Computed values

Task: estimate the LDA on r2SCAN+rVV10 geometries result for a freestanding (112)-oriented tetragonal HfO2 (P42/nmc) thin film with a thickness of 8 cation layers (indices for (a, b, c) = (3.6, 3.6, 5.2) Å, 1 H2O(ads) per 36 Å² on each side) (remark: not checked against measurements; it may have no barrier to the lower form; sensitive to the arrangement of H; only metastable).
Answer: magnitude of the difference between its faces' vacuum levels 0.19 eV

Task: estimate the HSE06//r2SCAN+rVV10 result for the removal of one surface atom as SiF4(g) on initially bare Si0.5Ge0.5(100), with buckled dimers (p(2×2)), after adsorbing 4.9 F per nm² (1.23 nm^2 surface supercell) (remark: not checked against measurements; a rebuilt layer, which a real surface needn't reach; an upper bound; one random arrangement of the alloy).
Answer: removal energy (at the easiest site found, with any ligands taken from the surface) 1.74 eV

Task: estimate the harmonic transition-state theory on RPBE//rev-vdW-DF2 result for the reaction TiBr* + H* → Ti* + HBr* on Si-terminated TiSi(210) (axes b < c < a) (remark: no saddle, and the path may rise further).
Answer: log10 of the forward rate constant in s⁻¹ (200 °C, per site at unit coverages) -10.6, log10 of the forward rate constant in s⁻¹ (300 °C, per site at unit coverages) -6.2, log10 of the forward rate constant in s⁻¹ (400 °C, per site at unit coverages) -3.1 and log10 of the backward rate constant in s⁻¹ (300 °C, per site at unit coverages) 12.5

Task: estimate the r2SCAN+rVV10 result for a C atom (bonded to H and 2 C; one of 5 alike) of intact adsorbed aniline on clean (100)-oriented MgO surface (adsorbate coverage of 0.71 per nm²).
Answer: bond length C-H 1.09 Å, bond length C-C 1.39 Å and height above the adsorbate-free surface's top heavy atom 3.0 Å

Task: estimate the ωB97X-D3(BJ) result for gaseous BHF2⁺ (doublet, much stretched, cation of: difluoroborane) (remark: DFT may falsely share the charge between the ion's pieces).
Answer: harmonic wavenumber (mode 1 of 6 in ascending order) 477 cm-1, harmonic wavenumber (mode 2 of 6 in ascending order) 519 cm-1, harmonic wavenumber (mode 3 of 6 in ascending order) 524 cm-1, harmonic wavenumber (mode 4 of 6 in ascending order) 905 cm-1, harmonic wavenumber (mode 5 of 6 in ascending order) 1069 cm-1 and harmonic wavenumber (mode 6 of 6 in ascending order) 1870 cm-1

Q: What does HSE06 on r2SCAN+rVV10 geometries give for rock salt AlN with Mg on 25% of the cation sites and Si on 25% of the cation sites (stress-free, one quasi-random Al24Mg12Si12N48 cell) (remark: the same calculation in r2SCAN+rVV10 missed its lab check)?
A: The energy relative to the wurtzite phase is 332.2 meV per formula unit.

Q: What does harmonic transition-state theory on r2SCAN+rVV10//rev-vdW-DF2 give for the reaction Ni(Me-amd)2* + H* → Ni(Me-amd)* + HMe-amd* on Si-terminated NiSi2(111) (HMe-amd: N,N'-dimethylacetamidine, Me-amd: N,N'-dimethylacetamidinate) (remark: the same calculation in rev-vdW-DF2 missed its lab check on barriers; the saddle is only one stage's, and another may be higher; DFT didn't follow the whole path)?
A: The log10 of the forward rate constant in s⁻¹ (200 °C, per site at unit coverages) is -1.9, the log10 of the forward rate constant in s⁻¹ (300 °C, per site at unit coverages) is 0.7, the log10 of the forward rate constant in s⁻¹ (400 °C, per site at unit coverages) is 2.5 and the log10 of the backward rate constant in s⁻¹ (300 °C, per site at unit coverages) is -4.4.

Q: What does GGA-PBEsol give for Pbcn-phase HfO2 with Bi substituting 6.25% of the cations, compensated by O vacancies at 1.56% of O sites (cell and ions relaxed to zero stress, single Hf30Bi2O63 SQS cell) (remark: not checked against measurements)?
A: The shortest edge of the pseudocubic cell is 4.970 Å, the middle edge of the pseudocubic cell is 5.188 Å and the longest edge of the pseudocubic cell is 5.632 Å.

Task: estimate the G0W0 from r2SCAN + r2SCAN relaxation energies result for As_{O} in ZrHfO4 [Cmmm] (occupying the 4g lattice site, which has 1 hafnium and 2 zirconium nearest neighbours at 2.10 Å on average) (remark: the host's gap may be too narrow; not converged with the cell's size; not checked against measurements).
Answer: transition level above valence band (+3/-1) 3.32 eV

Task: estimate the RPBE ΔSCF on r2SCAN+rVV10 geometries result for an O atom (bonded to C; one of 3 alike) of intact adsorbed W(CO)6 on clean Mo(110) (adsorbate coverage of 0.89 per nm²) (remark: its lab check passed, but had no case like this; partly dissociated, with a bond stretched by over 18%; a charge-transfer final state, so the main line may lie higher).
Answer: core-level O 1s binding energy (from the Fermi level, calibrated to one measured line) 532.55 eV

Q: What does TASK give for A15 Mo3Ge [Pm-3n] (remark: not checked against measurements)?
A: The Fermi surface area summed over both spins is 32.5 Å⁻², the mean Fermi velocity is 6.82 ×10⁵ m/s and the density of states at the Fermi level is 0.456 states/(eV atom).

Task: estimate the r2SCAN+rVV10 result for an MFM capacitor at V = 0 (film: Pca21 Hf0.5Zr0.5O2 (001), both electrodes: TiN (111) with Ti termination) (8 cation planes thick, ordered alloy, rock-salt TiN strained to fit the film, abrupt single-domain model, polarization counted from cubic fluorite, polarized from bottom to top, with one O vacancy in the outermost layer at the bottom interface, one per 79 Å², neutral cell, planes counted from the interface that the polarization points away from) (remark: not checked against measurements; the film became distorted at an interface).
Answer: density of states at the Fermi level in cation plane 7 0.061 per eV per cation and density of states at the Fermi level in cation plane 8 0.32 per eV per cation